First-principles data

harmonic transition-state theory on r²SCAN+rVV10//rev-vdW-DF2 gives transfer of one H atom from adsorbed cyclo[CH2CH2CH2CHCH] to the surface, giving cyclo[CH2CH2CHCHCH]*, on the aluminum-terminated (110) facet of Al3Ta (remark: the same calculation in rev-vdW-DF2 missed its lab check on barriers; a lower minimum than the products' lies just after the saddle) a log10 k_b (s⁻¹ per site, unit coverages) at 300 °C of 4.7.
rev-vdW-DF2 gives Co(iPr-dad) adsorbed on Co/Si-terminated CoSi2(110) (iPr-dad: 1,4-diisopropyl-1,4-diazabutadiene) (remark: this method missed its lab check) an E_f (vs. Co(s), CH4(g), NH3(g), H2(g)) of 4.99 eV.
DFT (r2SCAN) predicts that a freestanding 1.21-nm-diameter nanowire oriented along the [110] direction of titanium(III) nitride (Fm-3m, no. 225) (36 atoms/cell, cell formula Ti18N18, 300 K, I ∥ wire axis, site-projected within atomic spheres) (remark: magnetic here, unlike the bulk, perhaps spuriously) has a relative contribution of under-coordinated atoms to the ballistic conductance of 64.0 %.
r²SCAN-D4//PBE0-D3(BJ) predicts that the gas-phase reaction Ru(EtCp)Et(CO)2 → Ru(EtCp)(CO)2 + Et (remark: not checked against measurements) has a bond dissociation enthalpy at 298 K of 200.9 kJ mol⁻¹.